Calculated properties

* InGaZnO4 (P2/m), Cr on Ga's site, with its cations ordered, in its lowest form at each charge: HSE06 (remark: the supercell may bias an open shell's anisotropy; not checked against measurements) change in formation energy at a hydrostatic volume change of -1.5% (charge 0) 11 meV, change in formation energy at a hydrostatic volume change of +1.5% (charge 0) -12 meV, change in formation energy at -2% biaxial strain in the (001) plane (charge 0) 89 meV, change in formation energy at +2% biaxial strain in the (001) plane (charge 0) -68 meV, change in formation energy at -1% strain under uniaxial stress along [100] (charge 0) -19 meV, change in formation energy at +1% strain under uniaxial stress along [100] (charge 0) 18 meV
* α-cristobalite SiO2(101) with 4.9 Si-H per nm², etch step (*O)3SiH + HF(g) + HF(g) → (*O)2SiHF + *OH + HF(g) (HF breaking the Si-O back bond, with a second HF as the proton's relay), 1.63 nm² cell: r²SCAN+rVV10 highest occupied level of the slab (before the step, relative to vacuum) -8.13 eV, lowest unoccupied level of the slab (before the step, relative to vacuum) -0.74 eV, change in the cell's outward dipole (at the transition state, from the surface before the step) -0.22 e Å